crystal & case & theory & remark & result \\
\hline
scission of the Si-O bond of Si(C$_2$H$_5$)(CH$_3$)$_2$-OSiH$_3$ by acid hydrolysis with H$_3$O⁺ in aqueous medium, with Si(C$_2$H$_5$)(CH$_3$)$_2$-OSiH$_3$ a cluster model of a silylated oxide or low-k film & reactants plus 3 explicit H2O, etchant conc. 1 M, direct non-adduct route & ωB97M-V/SMD//B3LYP-D4 & this method missed its lab check; the change with temperature is unreliable; probably too high, as the hydronium must stay beside the bond & free energy of activation ΔG$_{act}$ (80 °C, max. rise from reactants or any prior minimum) 107.3 kJ mol⁻¹; log10 of the reaction rate per bond in 1/s from the Eyring equation at 80 °C with 1 M etchant -3.0; free energy of activation ΔG$_{act}$ (160 °C, max. rise from reactants or any prior minimum) 121.1 kJ mol⁻¹; log10 of the reaction rate per bond in 1/s from the Eyring equation at 160 °C with 1 M etchant -1.6 \\
Si–O bond hydrolysis of SiH$_2$(SiH$_3$)–OH (Si cluster model) in water & associative mechanism, in pure water, 3 extra water molecules treated explicitly & ωB97M-V/SMD//B3LYP-D4 & this method missed its lab check; the change with temperature is unreliable & free energy of activation ΔG$_{act}$ (80 °C, max. rise from reactants or any prior minimum) 105.1 kJ mol⁻¹; log10 of the reaction rate per bond in 1/s from the Eyring equation for pure water at 80 °C -2.7; free energy of activation ΔG$_{act}$ (160 °C, max. rise from reactants or any prior minimum) 119.0 kJ mol⁻¹; log10 of the reaction rate per bond in 1/s from the Eyring equation for pure water at 160 °C -1.4 \\
Y(OH)F(H$_2$O)–OY(OH)$_2$(H$_2$O) + H2O (aqueous Y–O cleavage, Y$_2$O$_3$ cluster model) & hydrolytic cleavage in neat water with 3 additional explicit waters & ωB97M-V/SMD//B3LYP-D4 & this method missed its lab check; the change with temperature is unreliable; the metal has fewer neighbors than in many solids, so may react far more easily than its film; the metal may hold too few waters; ωB97M-V's barriers on metals are below measured ones; forms with a further bridge, which can be much lower, were left out & free energy of activation ΔG$_{act}$ (80 °C, max. rise from reactants or any prior minimum) 38.4 kJ mol⁻¹; log10 of the reaction rate per bond in 1/s from the Eyring equation for pure water at 80 °C 7.2; free energy of activation ΔG$_{act}$ (160 °C, max. rise from reactants or any prior minimum) 40.9 kJ mol⁻¹; log10 of the reaction rate per bond in 1/s from the Eyring equation for pure water at 160 °C 8.0 \\
Si(OH)$_2$F–OSi(OH)$_3$ + H2O (aqueous Si–O cleavage, SiO$_2$ cluster model) & no additional explicit waters, 1 M etchant, associative pathway & ωB97M-V/SMD//B3LYP-D4 & this method missed its lab check; the change with temperature is unreliable & free energy of activation ΔG$_{act}$ (80 °C, max. rise from reactants or any prior minimum) 133.3 kJ mol⁻¹; log10 of the reaction rate per bond in 1/s from the Eyring equation for pure water at 80 °C -6.8; free energy of activation ΔG$_{act}$ (160 °C, max. rise from reactants or any prior minimum) 142.0 kJ mol⁻¹; log10 of the reaction rate per bond in 1/s from the Eyring equation for pure water at 160 °C -4.2 \\